DFT results

When C₃₀H₂₄Cl₂N₈O₂ (space group P1̄) is calculated with r²SCAN+SOC, the r2SCAN gap with the coupling is 2.82 eV.